Simulation summary

Formula & Case & Functional & Remark & Result \\
\hline
Ti diffusion along the Σ3 (112)[1-10] symmetric tilt grain boundary in bcc Mo & - & RPBE & the same calculation in r2SCAN missed its lab check & energy barrier for migration along [1-10] of the pair formed by Ti on a Mo site and a Mo vacancy 1.29 eV; energy barrier for migration along [11-1] of the pair formed by Ti on a Mo site and a Mo vacancy 1.16 eV \\
zinc(II) oxide (ZnO) & Fe diffusing interstitially, path: the lowest for long-range travel within one plane, charge +2 & GGA-PBEsol & a rival form or path lies close; not checked against measurements & activation volume for migration (positive when the barrier increases with pressure) 3.3 Å3 \\